We ran r2SCAN on Fe4NiPt2 (101) (#139) and found that its surface energy γ is 2.2 J/m². We ran r2SCAN+rVV10 on IrSb2O5 (#59) and found that its theoretical density is 8.40 g cm⁻³, its decomposition energy ΔEd (compound minus competing phases) is 237 meV/atom, its cohesion energy is 4.56 eV per atom and its N(EF) is 0.28 per eV per atom. When Co2Pd3CuZn6 (11-20) (#164) is calculated with PBEsol, the work function φ is 4.8 eV. When Ti3W5Ru2 (111) (#123) is calculated with r2SCAN, the surface energy γ is 3.3 J/m². When HfAsTe (#71) is calculated with r2SCAN, the formation energy from the elements is -0.9 eV per atom. When ZnMn3O4 (P-43m) is calculated with r2SCAN+U, the calculated direct gap Eg^dir is 0.97 eV. We ran r2SCAN on Mn3Ni24Ge5 (#166) and found that its bulk elastic modulus is 203 GPa. We ran r2SCAN on AuAlWO6 (#51) and found that its V/N is 13 Å^3/atom.